Simulation summary

* KRbAgRhF6 (F-43m): r2SCAN mean electronic relative permittivity 3.151, long-wavelength refractive index (mean over directions) 1.775, birefringence (extraordinary less ordinary index) 0.000